cubic MgScPdIn [F-43m]; HSE; average volume per atom 19.3 Å³ per atom